Simulation summary

A 2D sheet of Cl1 Sc1 Te1 (uniaxial strain ε_xx = +1%, x ∥ shortest lattice vector) was studied in DFT (PBEsol), where its electron affinity (EA) equals 4.96 eV.
CaSnO2 (P4mm) was studied in DFT (PBE), where its computed smallest valence-to-conduction band gap at the same k-point equals 1.803 eV.
Hf1 S3 Se1 Sn1 (P3m1, No. 156) (uniaxially strained by +1.2% along [1-100]) was studied in HSE06 hybrid DFT, where its computed energy gap equals 1.21 eV.
Ge4 Ni3 Pt1 (Pm, No. 6) was studied in optB86b-vdW (remark: doubtful: it includes the strain energy of another functional's geometry), where its E_form equals -0.35 eV per atom.
Fe5Co3Pt2 (P4/mmm) (-3% biaxial strain in the (001) plane, other dimensions held) was studied in PW91, where its DOS near E_F (about ±0.2 eV) equals 0.717 states/eV per atom, its spin polarization around the Fermi energy equals -53.29 % and its largest local magnetic moment (spin contribution) equals 2.888 μ_B.
C1 O6 Sn2 (C2, No. 5) was studied in PBE+rVV10L (remark: doubtful), where its direction-averaged hole mass m_h (harmonic mean) equals 4.044 m_e.
RuAl2 (I4/mmm) was studied in DFT (PBEsol) (remark: without LO-TO splitting), where its highest optical phonon frequency at Γ equals 447 cm-1.
Within DFT (PBEsol), Al1 As6 Ga5 (P3m1, No. 156) is found to have a volume per atom of 22.7 Å³ per atom.
Within r2SCAN meta-GGA, Ca3Hf3Pb2C2 (P-4m2) is found to have a ρ_calc of 8.649 g cm⁻³, a mean NN distance of 2.510 Å, an a of 4.720 Å, a cell parameter along the c axis of 9.430 Å and a ⟨d⟩ from the Pb site to its 12 NNs of 3.337 Å.
Within DFT (PBEsol), CaTl2Si2 (P4mm) (+1% biaxial strain in the (110) plane, other dimensions held) is found to have a mean NN distance of 2.846 Å, a shortest center-to-vertex distance in the Si coordination polyhedron of 2.754 Å and a distance from Si to its farthest first-shell neighbor of 3.268 Å.
c-boron phosphide ((111)-plane biaxial strain: -4.5%, cell clamped out of plane) was studied in DFT (PBE), where its ΔE vs. the undeformed cell equals 73.67 meV/atom and its average in-plane stress (tensile positive) equals -24.62 GPa.
Zn2STe (P-4m2) (-3% biaxial strain in the (001) plane) was studied in DFT (PBE), where its lowest ω_opt(Γ) (< 0 if imaginary) equals 70.80 cm-1.
Within PET-OMat-S (machine-learned potential), TiWAl6 (P4/mmm) (remark: without LO-TO splitting) is found to have a highest optical phonon frequency at Γ of 365 cm-1.
ordered W₀.₇₅Mo₀.₂₅O₃ (Cm, No. 8) (5 GPa) was studied in SCAN, where its volume per atom equals 13.5 Å³ per atom.
Within DFT (PBE), La2RuAlO6 (Fm-3m) is found to have a DOS near E_F (about ±0.2 eV) of 0.349 states/eV per atom, a spin polarization around the Fermi energy of -55.60 % and a largest local magnetic moment (spin contribution) of 0.651 μ_B.
aluminum hydride (R-3c, No. 167) ((0001) in-plane biaxial strain of -1.6%) was studied in DFT-LDA, where its direction-averaged hole mass m_h (harmonic mean) equals 1.049 m_e.